According to HISS, V_O in o-HfO2 in No. 29 (at the O site with 4 Hf neighbors (average distance 2.18 Å), spin moment 1 μB in the -1 charge state and 0 μB in the -2 charge state) (remark: such values missed their lab check) has an E(q = -1, Req of q = -2) − E(q = -1, Req of q = -1) of 0.85 eV, a Huang–Rhys factor S for relaxation in charge state -1 from the geometry of charge state -2 of 25, a 1D effective phonon energy ħΩ, charge -1, -1/-2 CCD of 26 meV, an E(q = -2, Req of q = -1) − E(q = -2, Req of q = -2) of 0.78 eV, a Huang–Rhys factor S for relaxation in charge state -2 from the geometry of charge state -1 of 22 and a 1D effective phonon energy ħΩ, charge -2, -1/-2 CCD of 26 meV.
According to DFT (r2SCAN), P_Si–V_O in low quartz (SiO2) (total magnetization (μB): 0 for q = +1, 1 for q = 0, metastable minimum for q = 0) (remark: from an extrapolated curve; such values missed their lab check) has an E(q = 0, Req of q = +1) − E(q = 0, Req of q = 0) of 2.30 eV.
At the DD-r2SCAN level, Sb_N in beta-Si3N4 (at the N site with 3 Si neighbors (average distance 1.74 Å), spin moment 0 μB in the +4 charge state and 1 μB in the +3 charge state) (remark: it has rearranged away from the named sites; an unsure charge correction; such values missed their lab check) shows an E(q = +4, Req of q = +3) − E(q = +4, Req of q = +4) of 0.88 eV, a Huang–Rhys factor S for relaxation in charge state +4 from the geometry of charge state +3 of 24, a 1D effective phonon energy ħΩ, charge +4, +4/+3 CCD of 31 meV, an E(q = +3, Req of q = +4) − E(q = +3, Req of q = +3) of 0.93 eV, a Huang–Rhys factor S for relaxation in charge state +3 from the geometry of charge state +4 of 24 and a 1D effective phonon energy ħΩ, charge +3, +4/+3 CCD of 32 meV.
According to DFT (r2SCAN), V_Si–Li_i in Si (total magnetic moment 2 μB for q = -1 and 1 μB for q = -2) (remark: the spin is unsure; one charge would lose its carrier to a band; such values missed their lab check) has an E(q = -1, Req of q = -2) − E(q = -1, Req of q = -1) of 0.10 eV, a Huang–Rhys factor S for relaxation in charge state -1 from the geometry of charge state -2 of 4.6, a 1D effective phonon energy ħΩ, charge -1, -1/-2 CCD of 22 meV, an E(q = -2, Req of q = -1) − E(q = -2, Req of q = -2) of 0.11 eV, a Huang–Rhys factor S for relaxation in charge state -2 from the geometry of charge state -1 of 4.8 and a 1D effective phonon energy ħΩ, charge -2, -1/-2 CCD of 23 meV.
At the HISS level, V_In–V_O in monoclinic InGaZnO4 in No. 10 (ordered cation sublattice, sites In(6 O, d̄ = 2.19 Å) and O(3 In + 1 Zn, d̄ = 2.12 Å), M = 2 μB at q = +1 and 1 μB at q = 0) (remark: one charge is never the lowest (negative U); such values missed their lab check) shows an E(q = +1, Req of q = 0) − E(q = +1, Req of q = +1) of 1.42 eV, a Huang–Rhys factor S for relaxation in charge state +1 from the geometry of charge state 0 of 48, a 1D effective phonon energy ħΩ, charge +1, +1/0 CCD of 26 meV, an E(q = 0, Req of q = +1) − E(q = 0, Req of q = 0) of 1.53 eV, a Huang–Rhys factor S for relaxation in charge state 0 from the geometry of charge state +1 of 45 and a 1D effective phonon energy ħΩ, charge 0, +1/0 CCD of 31 meV.